Computed values

* tetragonal TiTaC (space group No. 109): PBEsol density of states N(E) averaged over approximately E<sub>F</sub> ± 0.4 eV 0.627 states/eV per atom, arithmetic mean of the Voigt and Reuss shear moduli 56.37 GPa, Hill-averaged Young's modulus 154.9 GPa, elastic constant C<sub>11</sub> 337.5 GPa, elastic constant C<sub>12</sub> 90.62 GPa, elastic constant C<sub>13</sub> 190.3 GPa